{"compound": "copper (111) (clean starting surface, added fluorine coverage 1.5 nm⁻²)", "system": "recoil ejection of Cu from the surface, kick along the outward normal to the Cu atom, which has 9 Cu-Cu and 1 Cu-F bonds to the surface and lies 1.40 Å below the highest atom, 0.66 nm² cell at 0 K", "method": "DFT (r2SCAN)", "mean length of its Cu-Cu bonds to the surface (before the kick) [Å]": 2.55, "copper–fluorine bond length to the surface before the kick [angstrom]": 2.08, "pre-kick Bader charge of the kicked Cu [e]": 0.18, "mean Bader charge on the bonded Cu neighbors before the kick [e]": 0.04, "mean Bader charge on the bonded F neighbors before the kick [e]": -0.73}